PbZrO3 [P4mm, #99] was studied in GGA-PBEsol, where its energy relative to the I4/m phase equals -49.35 meV/atom.
cubic PbTiO3 [Pm-3m, #221] (starting symmetry: Pmmm) was studied in LDA, where its energy relative to the I4/m phase equals 6.70 meV/atom.
NiO2 [R-3m, #166] (input structure in space group R-3m) was studied in vdW-DF2, where its energy relative to the I4/m phase equals -31.41 meV/atom.
Within GGA-PBEsol, VO2 [Fm-3m, #225] (remark: doubtful: it includes the strain energy of another functional's geometry) is found to have an energy relative to the I4/m phase of 218.9 meV/atom.